the reaction AlH2(Me-amd)* → AlH(Me-amd)* + H* on Al-terminated RuAl(100), Me-amd: N,N'-dimethylacetamidinate / rev-vdW-DF2 (remark: this method missed its lab check) / activation barrier from the adsorbed reactant: 1.13 eV / energy of the transition state relative to the gas-phase reactant: -1.35 eV
near-interfacial H_i defect in the SiO₂-on-4H-SiC(1-100) structure, 0.1 Å into the 4H-SiC from interface 1, bonded to 1 O at charge +1, bonded to 1 O at charge -1 / r2SCAN (remark: one site in one model; shallow levels aren't counted; the H stays a proton, with its electrons on the stack's own atoms; its depth differs with its charge) / stable charge with the Fermi level at the VBM of 4H-SiC: 1 e / stable charge with the Fermi level at the CBM of 4H-SiC: -1 e
(0001)-oriented wurtzite AlN between shorted (111)-oriented platinum electrodes, idealized single-domain stack with sharp interfaces, film of 12 cation planes, its in-plane lattice imposed on cubic close-packed Pt / LDA on r2SCAN+rVV10 geometries (remark: the same calculation in r2SCAN+rVV10 missed its lab check; an electrode reconstructed; includes any change in the interface's bonding) / change in the electron barrier on polarization switching (pointing away from the electrode minus toward it): 0.10 eV
amorphous mixed oxide of indium, gallium and zinc in the atomic proportions 2:1:2, O atom (bonded to 1 Ga and 3 Zn; 3.45 Å from the defect) at interstitial H (charge -1; as a hydroxyl; nearest metals Ga at 2.4 Å, Zn at 2.4 Å, Zn at 2.6 Å, Zn at 2.7 Å and Zn at 2.9 Å) / HSE06 on r2SCAN geometries (remark: such values missed their lab check; a learned potential made the glass; metals trap two of the electrons, and in HSE06 such forms are almost never as stable as charge +1; includes a lasting rearrangement of the glass) / quadrupole coupling C_Q of ¹⁷O: -3.09 MHz
titanium nitride (TiN) (Fm-3m), triangular-microfaceted close-packed step (B step) between N-terminated (111) terraces, 1 ML step without reconstruction, from vicinal (332) (w_terrace = 13.8 Å), 2nd most stable step-edge termination at mid-range μ in PBEsol, CN_min = 2 (N), ΔN_N = +0.33 per period referenced to bulk and terraces, at the 4-coordinate N site, neighbour cutoff 2.53 Å / PBEsol / outward displacement from the bulk site (normal to the vicinal surface): -0.20 Å / mean change in its bond lengths from the bulk: -5.0 %
cleavage of hydrogen from surface-bound CH₂OH, with HCHO and H both staying adsorbed, on CoSi₂(111) terminated by silicon / optB88-vdW//rev-vdW-DF2 (remark: not checked against measurements) / reaction energy (each species adsorbed separately): -0.38 eV
gas-phase dissociation InMe(nPr) → In(nPr) + CH3 / PBE0-D3(BJ)//ωB97X-D3(BJ) (remark: not checked against measurements) / bond dissociation energy at 0 K: 1.18 eV
O vacancy with 2 La in place of Hf and Zr beside it near the interface of orthorhombic Hf0.5Zr0.5O2(100) on amorphous SiO2, located 0.3 Å inside the orthorhombic Hf₀.₅Zr₀.₅O₂ layer from interface 1 / TASK (remark: one site in one model; a metastable level in HSE06; the same calculation in HSE06 missed its lab check) / transition level above valence band of orthorhombic Hf0.5Zr0.5O2 (0/-1): 4.58 eV / transition level above valence band of orthorhombic Hf0.5Zr0.5O2 (-1/-2): 4.58 eV
amorphous InGaZnO₄, O atom (bonded to 1 In and 2 Zn; to 2 In and 2 Zn without the defect; 3.97 Å from the defect) at an O vacancy (charge +2; the missing O was bonded to 1 Ga and 3 Zn; nearest metals Zn at 2.1 Å, Zn at 2.1 Å, Ga at 2.1 Å, Zn at 2.3 Å and Ga at 3.1 Å) / r2SCAN (remark: not checked against measurements; a learned potential made the glass; without the cell's charged background, about 0.2 eV higher per unit of positive charge; with the core hole its sign may differ) / initial-state O 1s binding-energy shift (relative to its element's mean in the defect-free film): 0.04 eV / initial-state O 1s binding-energy shift (relative to the same atom without the defect): 0.01 eV
diamond (carbon), chlorine on a lattice site, charge +2, spin 1/2, about C3v symmetry, nucleus: C with 3 C at 1.48 Å and 1 Cl at 2.05 Å, with the most spin / r2SCAN on HSE06 geometries (remark: in a test radical the isotropic part was over 25% off the all-electron value) / isotropic ¹³C hyperfine coupling a: 178 MHz / axial ¹³C hyperfine coupling b (A∥ = a + 2b): 73.6 MHz
interstitial H in amorphous In-Ga-Zn oxide (In:Ga:Zn = 5:1:3), 168-atom sample no. 2, Fermi level at the conduction band minimum, against ½H2 / HSE06 (relaxed in HSE06) (remark: a learned potential made the glass; not checked against measurements; includes a lasting rearrangement of the glass) / formation energy at the most stable site (charge -1, as a hydroxyl beside two trapped electrons): -0.01 eV
amorphous In-Ga oxide (In:Ga = 1:5), Ga atom (with a share of the trapped electrons; neighbours O at 1.98, 2.04, 2.04 and 2.05 Å; nearest metal Ga at 2.56 Å; 1.64 Å from the defect) at an O vacancy (charge 0; the missing O was bonded to 3 Ga; nearest metals Ga at 1.5 Å, Ga at 1.6 Å, Ga at 2.3 Å, In at 3.1 Å and Ga at 3.4 Å) / LAK ΔSCF on r2SCAN geometries (remark: not checked against measurements; a learned potential made the glass) / core-level Ga 2p binding-energy shift (relative to its element's mean in the defect-free film): -0.03 eV
CH3CH2CH3 adsorbed on Si-terminated Mo5Si3(110) / optB88-vdW//rev-vdW-DF2 (remark: the same calculation in rev-vdW-DF2 missed its lab check) / adsorption energy (negative if bound): -0.41 eV / formation energy (against CH4(g) and H2(g)): 0.92 eV
HZO (HfZrO₄) (P2₁), gadolinium incorporated on the zirconium sublattice, ordered alloy / DD-RSH-CAM (remark: this method missed its lab check) / highest stable charge: 1 e / lowest stable charge: -1 e
reaction Rh(hfac)* + H* → Rh* + Hhfac* on Rh(111), Hhfac: hexafluoroacetylacetone (enol), hfac: hexafluoroacetylacetonate / r2SCAN+rVV10//rev-vdW-DF2 (remark: the same calculation in rev-vdW-DF2 missed its lab check; the saddle is only one stage's, and another may be higher; DFT didn't follow the whole path; the slab's lower magnetic state isn't used) / activation barrier from the separately adsorbed reactants: 0.99 eV
Mo (Im-3m), Cu migration by the vacancy mechanism, path: the lowest for long-range travel, on Mo's site, paired with a vacancy of Mo / r2SCAN (remark: the same calculation in PBEsol missed its lab check) / lowest principal value of the saddle's elastic dipole less the ground state's orientation average (positive if it expands the crystal): -4.5 eV / middle principal value of the saddle's elastic dipole less the ground state's orientation average (positive if it expands the crystal): 0.5 eV / highest principal value of the saddle's elastic dipole less the ground state's orientation average (positive if it expands the crystal): 2.2 eV
aqueous cleavage of the Si-O bond of Si(CH3)-O at a corner of the cage Si4O6, whose other corners bear H (a cluster model of a low-k organosilicate) by H3PO4, 3 additional explicit water molecules, 1 M etchant, associative mechanism / ωB97M-V/SMD//B3LYP-D4 (remark: this method missed its lab check) / Gibbs energy barrier at 25 °C (largest rise from the reactants or any minimum reached first): 71.8 kJ/mol / log10 of the Eyring rate per bond in s⁻¹ (25 °C, 1 mol/L of etchant): 0.2 / log10 of the second-order Eyring rate constant per bond in L mol⁻¹ s⁻¹ (25 °C, dilute limit): 0.2
AlCl* on Al-terminated Al₃Ta(110) / detailed balance with unit sticking on rev-vdW-DF2 (remark: this method missed its lab check on binding energies; some starts fell apart, so it may be short-lived) / log10 of the desorption rate constant in s⁻¹ (200 °C): 0.8 / log10 of the desorption rate constant in s⁻¹ (300 °C): 3.4 / log10 of the desorption rate constant in s⁻¹ (400 °C): 5.2
hcp Ru(0001) / B20 RhSi(001) junction, stacking from bottom to top, 14:4 coincidence cell, strain ≤ 0.5%, close-packed rows rotated by 9° from one crystal to the next / RPBE (remark: the same calculation in r2SCAN missed its lab check; an idealized interface) / work of adhesion (between the lower Ru and the upper RhSi): 2.88 J/m²
gaseous SiMe3Et, name: ethyltrimethylsilane / binary-encounter-Bethe (BEB) theory on Hartree-Fock orbitals with an ωB97M-V threshold (remark: not checked against measurements) / total electron-impact ionization cross section at 10 eV: 0.0100 Å² / total electron-impact ionization cross section at 12 eV: 0.390 Å² / total electron-impact ionization cross section at 15 eV: 1.73 Å² / total electron-impact ionization cross section at 20 eV: 5.90 Å² / total electron-impact ionization cross section at 30 eV: 11.8 Å² / total electron-impact ionization cross section at 50 eV: 16.7 Å²
Sc2BC2 (I4/mmm), r2SCAN structure / PBEsol / mean Fermi velocity: 4.57 ×10⁵ m/s
gaseous Al(CH2CHCH2)Cl2, 10 Pa diluted in 100 Pa N₂ / unimolecular rate theory on ωB97M(2)//PBE0-D3(BJ) (remark: the same calculation in ωB97M-V missed its lab check on main-group rates) / log10 of an upper bound on the total one-step unimolecular decomposition rate in s⁻¹ (100 °C): -15.0 / log10 of an upper bound on the total one-step unimolecular decomposition rate in s⁻¹ (200 °C): -9.1 / log10 of an upper bound on the total one-step unimolecular decomposition rate in s⁻¹ (300 °C): -5.3 / log10 of an upper bound on the total one-step unimolecular decomposition rate in s⁻¹ (400 °C): -2.5 / temperature at which an upper bound on the total one-step unimolecular decomposition rate reaches 0.01 s⁻¹: 420 °C
Si3≡Si• dangling bond near the Si₂N₂O/Si(001) interface, 1.0 Å into the Si from interface 2, total charge 0, reaction: Si• + HF → Si-F + H / HSE06 (remark: one path at one site in one model; a route with other bond changes is lower; the released atom ends up bonded, not free; an end point may not be fully relaxed; not checked against measurements) / forward barrier: 1.07 eV / reverse barrier: 1.52 eV
the gas-phase reaction Zr(NEtMe)4 → Zr(NEtMe)3 + NEtMe / a collision-limit estimate on PBE0-D3(BJ) (remark: not checked against measurements) / log10 of an upper bound on the high-pressure rate constant in s⁻¹ (200 °C): -18.6 / log10 of an upper bound on the high-pressure rate constant in s⁻¹ (300 °C): -11.8 / log10 of an upper bound on the high-pressure rate constant in s⁻¹ (400 °C): -7.0
amorphous SiO₂ with 4.1×10¹⁴ OH/cm², Si(NCO)4 adsorbed, slab cell with a surface area of 1.45 nm² / rev-vdW-DF2//r2SCAN+rVV10 (remark: not checked against measurements; one patch of a glass that a learned potential made; the reference surface relaxed to a lower form; the slab has a lower form) / molecular adsorption energy (negative if bound): -0.95 eV
H/Si(110) surface, H-covered everywhere but the reaction site, reaction AsH3(g) → AsH2* + H* (dissociative adsorption) at two bonded surface atoms (bare Si and bare Si), lateral cell area of 1.25 nm² / transition-state theory on rev-vdW-DF2//r2SCAN+rVV10 (remark: r2SCAN+rVV10 missed its lab check on barriers) / log10 of the rate of crossing the barrier in s⁻¹ (from the gas at 1 Torr, per free site, 400 °C): 3.9 / log10 of the rate of crossing the barrier in s⁻¹ (from the gas at 1 Torr, per free site, 600 °C): 3.6 / log10 of the rate of crossing the barrier in s⁻¹ (from the gas at 1 Torr, per free site, 800 °C): 3.5 / log10 of the rate of crossing the barrier in s⁻¹ (from the gas at 1 Torr, per free site, 1000 °C): 3.5 / log10 of the rate constant of crossing the barrier in s⁻¹ (from the adsorbed state, 400 °C): 10.2 / log10 of the rate constant of crossing the barrier in s⁻¹ (from the adsorbed state, 600 °C): 10.9
Cu2O(100) with 5.6 bridging OH per nm² (a model of copper's native oxide), reaction O-H* + Ru(C6H6)(chd) → O-Ru(C6H6)(chd·H)* (Ru(C6H6)(chd) = (benzene)(1,3-cyclohexadiene)ruthenium), 1.43 nm² cell, gas at 10 Pa / transition-state theory on HSE06-D3(BJ)//r2SCAN+rVV10 (remark: r2SCAN+rVV10 missed its lab check on sticking probabilities; a lower path may exist; with estimated vibrations) / log10 of the rate constant of the reaction from the adsorbed state in s⁻¹ (250 °C): -4.5
the reaction Ti(C2H5)(CH3)Cl2* → Ti(C2H4)(CH3)Cl2* + H* on Al-terminated γ-TiAl(110) / RPBE//rev-vdW-DF2 (remark: this method puts whole depositions too far uphill) / reaction energy (each species adsorbed separately): 0.27 eV
Cu (Fm-3m), Mo-Cl pair (Mo on Cu's site and Cl on Cu's site), 108-site supercell / RPBE on rescaled r2SCAN geometries (remark: the same calculation in r2SCAN missed its lab check on indium's pairs in Cu and Ag) / binding energy (of the most stable configuration found, positive if they attract): 0.108 eV
anatase TiO₂ (101) (bulk I41/amd, free-standing slab, 4 cation layers), 2 by 1 cell, each surface having taken up 2 H₂O for every 39 Å² / r2SCAN+rVV10 (remark: not checked against measurements) / mean bond length of O bound to 2 cations (at the surface): 1.87 Å / mean Bader charge of O bound to 2 cations (at the surface): -1.11 e / mean bond length of O bound to 3 cations (at the surface): 1.97 Å / mean Bader charge of O bound to 3 cations (at the surface): -1.19 e / mean bond length of H2O bound to 1 cation (at the surface): 2.30 Å / mean Bader charge of H2O bound to 1 cation (at the surface): 0.03 e
amorphous HfO2 with 6.7 OH per nm², reaction [C2H5S]* + HfCp(NMe2)3 → NMe2* + [C2H5S]Hf(C5H5)(NMe2)2 (HfCp(NMe2)3 = (cyclopentadienyl)tris(dimethylamido)hafnium) at a full inhibitor layer of ethanethiol (bound by EtSH + OH* → C2H5S* + H2O; 3.3 per nm²), 1.19 nm² cell / optB88-vdW//r2SCAN+rVV10 (remark: not checked against measurements; one patch of a glass that a learned potential made; the separated products may be too high) / reaction energy (from the separated reactants to the separated products): 0.02 eV
lone Sn atom on a substrate-free pristine 1T-TiS₂ single layer, at the site where it adsorbs / r2SCAN+rVV10 (remark: the spin state depends on the k-mesh) / Hirshfeld moment of Sn: 0.01 μB / net spin moment: 0.98 μB